Calculated properties

| crystal | case | method | min. Hf-O bond distance [Å] | largest bonded Hf–O distance [Å] |
|---|---|---|---|---|
| bare monoclinic HfO2(-111) | surface Hf atom (bonded to 6 O; 1.4 Å below the surface's top heavy atom; one of 9 alike) | r2SCAN+rVV10 | 2.05 | 2.13 |